r2SCAN+rVV10 predicts that originally adsorbate-free amorphous InGaZnO<sub>4</sub> following an uptake of 7.7 HF per nm² (1.16 nm² supercell) (remark: a rebuilt layer, which a real surface needn't reach; from a provisional projection; one patch of a glass that a learned potential made) has a mean ICOHP of the intact back bonds to Ga, In, Zn before the modification (surface O bonded to 1 H of the added atoms) of -4.76 eV and a mean ICOHP of the intact back bonds to Ga, In, Zn after the modification (surface O bonded to 1 H of the added atoms) of -3.64 eV.